Calculated properties

r²SCAN+rVV10 predicts that ordered Hg0.5Zn0.5Se (space group I-42d, no. 122) has a hole mass (in the ab plane) of 0.63 m_e and a hole mass (along c) of 0.59 m_e.
r²SCAN+U predicts that Na4LiFeF8 (space group Cmmm, no. 65) has a hole mass (along c) of 5.4 m_e and a hole mass (along a) of 18 m_e.